| formula | symmetry | system | method | remark | formation energy E_f [eV] |
|---|---|---|---|---|---|
| cubic SrPdAg4 | F-43m | neutral antisite Pd on the Ag sublattice, 24-atom supercell, elemental reference states | DFT-PBEsol | - | -0.31 |
| monoclinic Sr3In8Sn3 | C2/m | neutral Sn vacancy (10-fold site), 28-atom supercell, elemental reference states | DFT-HSE06 | doubtful: it includes the strain energy of another functional's geometry | -0.16 |
| orthorhombic Au2AgIn2 | Pmmn | neutral In vacancy (10-fold site), 30-atom supercell, elemental reference states | vdW-DF-cx | doubtful: it includes the strain energy of another functional's geometry | 1.57 |
| rhombohedral Na4CdAs2 | R-3m | neutral Na vacancy (9-fold site), 28-atom supercell, elemental reference states | optPBE-vdW | doubtful: it includes the strain energy of another functional's geometry | 1.58 |
| MnPt2Se6 | - | neutral antisite Se on the Pt sublattice in a sheet, 27-atom supercell, elemental reference states | DFT-PBEsol | - | 1.42 |
| In2Ga4N5As | P3 | neutral In interstitial, 36-atom cell, from the pure elements | mBEEF | doubtful: it includes the strain energy of another functional's geometry | 7.74 |
| monoclinic TaNb2MoS8 | Cm | neutral antisite Ta on the Nb sublattice (site 2 of 2), 24-atom supercell, elemental reference states | r2SCAN+rVV10+SOC | doubtful: it includes the strain energy of another functional's geometry | 0.04 |
| trigonal NaCaYF6 | P3 | neutral F interstitial, 27-atom supercell, elemental reference states | DFT-HSE06 | doubtful: it includes the strain energy of another functional's geometry | 1.20 |
| tetragonal HfPd5Zn | P4/mmm | neutral Hf vacancy, 28-atom supercell, elemental reference states | DFT-r2SCAN | - | 5.48 |
| tetragonal GaB4P4Sb | I-4 | neutral Sb vacancy, 40-atom supercell, elemental reference states | DFT (LDA) | doubtful: it includes the strain energy of another functional's geometry | 4.24 |
| ScPd7P2 | I4/mmm | neutral P vacancy, 30-atom cell, from the pure elements | N12 | doubtful: it includes the strain energy of another functional's geometry | 2.25 |
| orthorhombic LaY3As4 | Cmmm | neutral As vacancy (next to 2 La and 4 Y), 48-atom supercell, elemental reference states | PET-OMAD-S (machine-learned potential) | - | 2.94 |
| orthorhombic BaCaZnTe3 | Cmcm | neutral Te vacancy (5-fold site), 36-atom supercell, elemental reference states | DFT-HSE06 | - | 2.75 |
| tetragonal Hf5Zn | P4/mmm | neutral Zn vacancy, 24-atom cell, Zn-rich growth conditions | r2SCAN+D3(BJ)-ATM | doubtful: it includes the strain energy of another functional's geometry | 1.85 |
| tetragonal YbRu2P2 | I4/mmm | neutral antisite Ru on the P sublattice, 25-atom supercell, elemental reference states | MS-B86bl | doubtful: it includes the strain energy of another functional's geometry | 3.57 |
| hexagonal AuCu2 | P63/mmc | neutral C interstitial, 36-atom cell, Cu-rich growth conditions | BEEF-vdW | doubtful: it includes the strain energy of another functional's geometry | 3.98 |
| orthorhombic SnSi5C6 | Pmm2 | neutral O interstitial, 48-atom supercell, elemental reference states | SevenNet-l3i5 (machine-learned potential) | - | -0.25 |
| tetragonal Y2ScGa9 | P4/mmm | neutral Ga vacancy (site 3 of 4), 48-atom supercell, elemental reference states | DFT-HSE06 | doubtful: it includes the strain energy of another functional's geometry | 0.82 |
| rhombohedral HfCoNiSi3 | R3m | neutral Si vacancy (next to 3 Co and 1 Ni), 24-atom supercell, elemental reference states | DFT-r2SCAN | - | 1.80 |
| Ag2HfCl6 | - | neutral Ag vacancy in a sheet, 36-atom cell, from the pure elements | MACE-MPA-0 (machine-learned potential) | - | -0.09 |
| monoclinic Ca2AgGa5 | P21/m | neutral Ag vacancy, 32-atom supercell, elemental reference states | DFT-PBEsol | - | 0.90 |
| HfZrS2Se2 | P21/m | neutral Hf vacancy, 24-atom cell, from the pure elements | optB88-vdW | doubtful: it includes the strain energy of another functional's geometry | 6.34 |
| orthorhombic Na3AlAs2 | Ibam | neutral As vacancy, 48-atom supercell, elemental reference states | MACE-MPA-0 (machine-learned potential) | - | 2.53 |
| monoclinic Fe3CoP4 | Pm | neutral P vacancy (site 3 of 4), 32-atom supercell, elemental reference states | DFT-r2SCAN | doubtful: it includes the strain energy of another functional's geometry | 2.66 |